{"formula": "surface reaction SiHN(CH3)2_ads → SiN(CH3)2_ads + H_ads on NiSi(010) terminated by both Ni and Si atoms (axis convention b < a < c)", "xc": "harmonic transition-state theory on RPBE//rev-vdW-DF2", "log10 of the forward rate constant in s⁻¹ at 200 °C": 11.7, "log10 of the forward rate constant in s⁻¹ at 300 °C": 12.3, "log10 of the forward rate constant in s⁻¹ at 400 °C": 12.7, "log10 of the reverse rate constant in s⁻¹ at 300 °C, per site at unit coverages": 12.3}
{"formula": "reaction Rh(C2H4)2(Cp)* → Rh(C2H4)2* + (Cp)* on Rh(111) precovered with 3.8 NH per nm²", "case": "A = 1.57 nm²", "xc": "harmonic transition-state theory on r²SCAN+rVV10//rev-vdW-DF2", "remark": "the same calculation in rev-vdW-DF2 missed its lab check on clean surfaces' barriers; the energy of spin polarization is rev-vdW-DF2's; only an estimate, as no saddle converged; the slab's lower magnetic state isn't used; may be too fast, as any rise to the separated fragments isn't counted", "log10 of the forward rate constant in s⁻¹ at 200 °C": 2.7, "log10 of the forward rate constant in s⁻¹ at 300 °C": 4.5, "log10 of the forward rate constant in s⁻¹ at 400 °C": 5.7}
{"formula": "the reaction CH3CH(CH2)CH3* → CH3C(CH2)CH3* + H* on Al/Cu-terminated η2-CuAl(001) (axes b < c < a)", "xc": "harmonic transition-state theory on rev-vdW-DF2", "remark": "this method missed its lab check on barriers; the barrier may be too low, as DFT didn't follow the whole path", "log10 of the forward rate constant in s⁻¹ at 200 °C": 3.7, "log10 of the forward rate constant in s⁻¹ at 300 °C": 5.4, "log10 of the forward rate constant in s⁻¹ at 400 °C": 6.5, "log10 of the reverse rate constant in s⁻¹ at 300 °C, per site at unit coverages": 7.1}
{"formula": "the reaction CH3CH2CH2CH* → CH3CH2CH2C* + H* on Ir(100)", "xc": "harmonic transition-state theory on rev-vdW-DF2", "remark": "this method missed its lab check on barriers", "log10 of the forward rate constant in s⁻¹ at 200 °C": 12.2, "log10 of the forward rate constant in s⁻¹ at 300 °C": 12.3, "log10 of the forward rate constant in s⁻¹ at 400 °C": 12.3, "log10 of the reverse rate constant in s⁻¹ at 300 °C, per site at unit coverages": 4.0}
{"formula": "reaction RhCl(CO)2* → RhCl(CO)* + CO* on Si-terminated MnP-type RhSi(011) (axes b < a < c) precovered with 7.6 Cl per nm²", "case": "A = 1.58 nm²", "xc": "harmonic transition-state theory on rev-vdW-DF2", "remark": "this method missed its lab check on clean surfaces' barriers; the layer rearranges into a higher form than its reference, and a lower one may exist; an adsorbed state may be short-lived; may be too fast, as any rise to the separated fragments isn't counted", "log10 of the forward rate constant in s⁻¹ at 200 °C": 6.6, "log10 of the forward rate constant in s⁻¹ at 300 °C": 7.8, "log10 of the forward rate constant in s⁻¹ at 400 °C": 8.6}
{"formula": "WOF3–F bond-breaking step WOF4* → WOF3* + F* on Si-terminated t-WSi2(112) with 3.2 N(CH3)2 nm⁻² preadsorbed", "case": "A = 1.24 nm²", "xc": "harmonic transition-state theory on rev-vdW-DF2", "remark": "this method missed its lab check on clean surfaces' barriers; DFT didn't follow the whole path; may be too fast, as any rise to the separated fragments isn't counted", "log10 of the forward rate constant in s⁻¹ at 200 °C": 6.2, "log10 of the forward rate constant in s⁻¹ at 300 °C": 7.2, "log10 of the forward rate constant in s⁻¹ at 400 °C": 7.9}
{"formula": "Hf(NH3)F4* → Hf(NH3)F3* + F* on Hf/N-terminated HfN(100)", "xc": "harmonic transition-state theory on optB88-vdW//rev-vdW-DF2", "remark": "the same calculation in rev-vdW-DF2 missed its lab check on barriers", "log10 of the forward rate constant in s⁻¹ at 200 °C": -1.1, "log10 of the forward rate constant in s⁻¹ at 300 °C": 1.0, "log10 of the forward rate constant in s⁻¹ at 400 °C": 2.6, "log10 of the reverse rate constant in s⁻¹ at 300 °C, per site at unit coverages": 6.2}
{"formula": "reaction Ru(chd)(CO)3* → Ru(CO)3* + chd* on Ru(10-15) precovered with 11.8 H per nm²", "case": "1.69 nm² cell, chd: 1,3-cyclohexadiene", "xc": "harmonic transition-state theory on r²SCAN+rVV10//rev-vdW-DF2", "remark": "the same calculation in rev-vdW-DF2 missed its lab check on clean surfaces' barriers; an adsorbed state may be short-lived; DFT didn't follow the whole path; may be too fast, as any rise to the separated fragments isn't counted", "log10 of the forward rate constant in s⁻¹ at 200 °C": 2.7, "log10 of the forward rate constant in s⁻¹ at 300 °C": 4.9, "log10 of the forward rate constant in s⁻¹ at 400 °C": 6.5}
{"formula": "the reaction Mo(N(CH3)2)4* → Mo(CH3NCH2)(N(CH3)2)3* + H* on Mo(110) precovered with 9.1 NH per nm²", "case": "1.75 nm² cell", "xc": "harmonic transition-state theory on optB88-vdW//rev-vdW-DF2", "remark": "the same calculation in rev-vdW-DF2 missed its lab check on clean surfaces' barriers; the layer rearranges into a higher form than its reference, and a lower one may exist; the layer has a lower arrangement that the search missed; may be too fast, as any rise to the separated fragments isn't counted", "log10 of the forward rate constant in s⁻¹ at 200 °C": 7.9, "log10 of the forward rate constant in s⁻¹ at 300 °C": 8.7, "log10 of the forward rate constant in s⁻¹ at 400 °C": 9.3}
{"formula": "AlCl3* → AlCl2* + Cl* on Al/Ni-terminated NiAl(110) with 1.2 iPr-amd per nm²", "case": "1.64 nm² cell, iPr-amd: N,N'-diisopropylacetamidinate", "xc": "harmonic transition-state theory on rev-vdW-DF2", "remark": "this method missed its lab check on clean surfaces' barriers; the barrier may be too high, as the path starts above the reactants' lowest state; may be too fast, as any rise to the separated fragments isn't counted", "log10 of the forward rate constant in s⁻¹ at 200 °C": 7.9, "log10 of the forward rate constant in s⁻¹ at 300 °C": 8.8, "log10 of the forward rate constant in s⁻¹ at 400 °C": 9.4, "base-10 logarithm of the reaction probability per incident gas molecule at 300 °C, if not blocked by the layer": 0.0}
{"formula": "scission of Zr(CH3O)(CH3)* into Zr(CH3O)* and CH3* on Al-terminated ZrAl3 (110) in the D0₂₃ (ZrAl3-type) structure", "xc": "harmonic transition-state theory on rev-vdW-DF2", "remark": "this method missed its lab check on barriers; the saddle has no imaginary mode on a rigid slab", "log10 of the forward rate constant in s⁻¹ at 200 °C": 4.9, "log10 of the forward rate constant in s⁻¹ at 300 °C": 6.3, "log10 of the forward rate constant in s⁻¹ at 400 °C": 7.3, "log10 of the reverse rate constant in s⁻¹ at 300 °C, per site at unit coverages": 7.9}
{"formula": "the reaction CH3OH* → CH3O* + H* on Sc/Si-terminated ScSi(010) (axes c < a < b)", "xc": "harmonic transition-state theory on optB88-vdW//rev-vdW-DF2", "remark": "the same calculation in rev-vdW-DF2 missed its lab check on barriers", "log10 of the forward rate constant in s⁻¹ at 200 °C": 9.8, "log10 of the forward rate constant in s⁻¹ at 300 °C": 10.2, "log10 of the forward rate constant in s⁻¹ at 400 °C": 10.5, "log10 of the reverse rate constant in s⁻¹ at 300 °C, per site at unit coverages": -3.1, "common logarithm of the reaction probability per molecule striking the surface from the gas at 300 °C": 0.0}